Simulation summary

With PET-OMat-S (machine-learned potential), we obtain for arsenic on the silicon site (As_{Si}) (14-fold site) in monoclinic ZrTiGe2Si2 (C2, monoclinic) (substitution level 1/12) a substitution energy of -0.30 eV.

With GGA-PBEsol, we obtain for gallium on the lead site (Ga_{Pb}) in rhombohedral PbMgSeTe (R3m, rhombohedral) (substitution level 1/7) a substitution energy of 0.72 eV.

Calculations on germanium on the aluminum site (Ge_{Al}) (4-fold site) in rhombohedral PtCuAl4 (R-3m, rhombohedral) (substitution level 1/16) with GGA-PBEsol yield a substitution energy of 0.50 eV.

With MACE-MPA-0 (machine-learned potential), we obtain for oxygen on the nitrogen site (O_{N}) (site 4 of 5) in rhombohedral YSc3InN5 (R3m, rhombohedral) (substitution level 1/15) a substitution energy of -3.04 eV.

With PET-OMat-S (machine-learned potential), we obtain for sulfur on the carbon site (S_{C}) in trigonal TiMo3C2N2 (P-3m1, trigonal) (substitution level 1/8) a substitution energy of 0.46 eV.

Calculations on oxygen on the nitrogen site (O_{N}) in Ti2InN MAX phase (substitution level 1/8) with GGA-PBE (remark: doubtful: it includes the strain energy of another functional's geometry) yield a substitution energy of -0.69 eV.

Calculations on aluminum on the silicon site (Al_{Si}) in orthorhombic GeSiO4 (Cmmm, orthorhombic) (substitution level 1/4) with vdW-DF-cx (remark: doubtful: it includes the strain energy of another functional's geometry) yield a substitution energy of 0.62 eV.

Calculations on vanadium on the molybdenum site in hexagonal TaMoS4 (P-6m2, hexagonal) (+1% (0001) epitaxial strain, dopant fraction 1/4) with PET-OMat-S (machine-learned potential) (remark: doubtful: it includes the strain energy of another functional's geometry) yield a substitution energy of -0.05 eV.

With SevenNet-l3i5 (machine-learned potential), we obtain for scandium on the yttrium site (Sc_{Y}) (site 2 of 2) in C-type yttria (substitution level 1/16) a substitution energy of 0.19 eV.

With SevenNet-l3i5 (machine-learned potential), we obtain for silver on the magnesium site (Ag_{Mg}) (4-fold site) in orthorhombic Mg2PtO4 (Imma, orthorhombic) (substitution level 1/8) a substitution energy of 5.51 eV.

Calculations on bismuth on the tellurium site (Bi_{Te}) (site 3 of 6) in triclinic Hg2ZnTe3 (P1, triclinic) (substitution level 1/12) with RPBE yield a substitution energy of 1.50 eV.

Calculations on As substituting for O (site 2 of 3) in TiSi3O8 (Immm) (1 in 24) with GGA-PBEsol yield a substitution energy of 9.57 eV.